DFT results

## Fe1 Li1 O8 S2 (C2/m, no. 12), at p = 6 GPa
DFT (PBE) results
magnetization M: 0.42 μB per atom